DFT results

* aluminum incorporated on ruthenium sites at the Σ9 symmetric tilt GB (plane (221), rotation axis [1$\bar{1}$0]) in CsCl-type RuAl, 1.25 at/nm² of solute: RPBE (remark: not checked against measurements) E$_{seg}$ at the most stable site vs. the same site type in bulk RuAl (negative if bound) -0.72 eV